| Compound | Symmetry | Method | Result |
|---|---|---|---|
| (SBr₃)(BBr₄) | Pc, monoclinic | r2SCAN+rVV10 | density 3.63 g/cm³; formation energy with respect to competing phases 29 meV atom⁻¹; cohesive energy per atom 2.44 eV atom⁻¹ |
| GdTa2Ge | Cmcm | r2SCAN | compression modulus 122 GPa |